DFT results

* Pd2TiZr (space group P4/mmm), (110) slab, 13.0-Å-thick slab: PBEsol density of states within about 0.2 eV of the Fermi level 1.047 states/eV per atom
* AlGaCo2 (space group Fm-3m), (110) slab, 6.0-Å-thick slab: HSE06 density of states within about 0.2 eV of the Fermi level 0.349 states/eV per atom
* AlCo2W (space group P4/mmm), (110) slab, 9.6-Å-thick slab: HSE06 density of states within about 0.2 eV of the Fermi level 0.421 states/eV per atom
* FeAs, (001) film, about 9 Å thick, with Bi for the outermost As: r2SCAN density of states within about 0.2 eV of the Fermi level 0.604 states/eV per atom, spin polarisation near the Fermi level -29.91 %, largest spin moment on one atom 2.580 μB
* Fe3La2 (space group P-3m1), (10-10) slab, 10.5-Å-thick slab: LDA density of states within about 0.2 eV of the Fermi level 1.159 states/eV per atom, spin polarisation near the Fermi level 6.52 %, largest spin moment on one atom 1.683 μB
* NiMnP (space group P4/nmm), (001) slab, 11.6-Å-thick slab: r2SCAN+rVV10 density of states within about 0.2 eV of the Fermi level 0.460 states/eV per atom, spin polarisation near the Fermi level 45.83 %, largest spin moment on one atom 4.019 μB
* InSrN, (100)-cut slab, slab thickness of about 10 Å, indexed in the ordered cell, In atoms nearest the surface replaced with Tl: PBEsol density of states within about 0.2 eV of the Fermi level 0.313 states/eV per atom
* Cu2NiRh (space group C2/m), (010) slab, 3.8-Å-thick slab: r2SCAN density of states within about 0.2 eV of the Fermi level 0.772 states/eV per atom, spin polarisation near the Fermi level -45.20 %, largest spin moment on one atom 0.943 μB